Simulation summary

Cl_Cu at the (112)[1-10] symmetric tilt grain boundary in θ-CuAl2, replacing Cu at the most open boundary site, coverage of one solute atom per 0.83 nm² by DFT-r2SCAN (remark: not checked against measurements; the solute relaxes over 1 Å off that site) => impurity segregation energy with respect to a substitutional lattice site in bulk CuAl2 (negative if bound) -1.18 eV